Calculated properties

tetragonal SrHfO3 (I4/mcm), +0.75% uniaxial strain along [110] / HSE06+BSE / binding energy E_bind of the lowest momentum-direct exciton: 0.539 eV / index of refraction n at a wavelength of 589 nm accounting for electron-hole attraction: 2.132
rhombohedral SiNH6F (No. 160), at 2 GPa / HSE06+BSE / binding energy E_bind of the lowest momentum-direct exciton: 1.073 eV / reflectivity R(λ = 589 nm): 6.470 % / refractive index at 589 nm: 1.682
B-Ta2O5 (C2/c), +1.5% biaxial strain in the (001) plane / G0W0+BSE / binding energy E_bind of the lowest momentum-direct exciton: 0.426 eV / EX (lowest bright state): 4.267 eV / index of refraction n at a wavelength of 589 nm accounting for electron-hole attraction: 2.421 [measured: unstrained Ta2O5 (phase not stated): refractive index 2.28 (at 400 nm)]
triclinic C20H20S2 (No. 2) / G0W0+BSE / binding energy E_bind of the lowest momentum-direct exciton: 0.929 eV / EX (lowest bright state): 3.916 eV / index of refraction n at a wavelength of 589 nm accounting for electron-hole attraction: 1.827